Ni6AlSi (P4/mmm) / r2SCAN / total magnetic moment per atom: 0.15 μ_B/atom
Rb2MoSe3 (C2/m) / r2SCAN+rVV10 / total magnetic moment per atom: 0.00 μ_B/atom
Ni<sub>8</sub>Pt<sub>3</sub>Ga (Cm) / r2SCAN / total magnetic moment per atom: 0.53 μ_B/atom
FrEuW<sub>2</sub>O<sub>8</sub> (C2/c) / r2SCAN+U / total magnetic moment per atom: 0.50 μ_B/atom